First-principles data

Calculations on Ca2In2O5 (C2/c) with PBEsol (remark: without LO-TO splitting) yield a highest zone-center phonon of 741 cm-1.

With CHGNet 0.3.0 (machine-learned potential), we obtain for α-germanium(II) telluride (biaxial ε_∥ = +0.8%, (11-20) plane) (remark: without LO-TO splitting) a highest zone-center phonon of 52 cm-1. As measured, unstrained GeTe (rhombohedral, R3m) has a highest zone-centre phonon of 122 cm⁻¹ (A1 mode, Raman).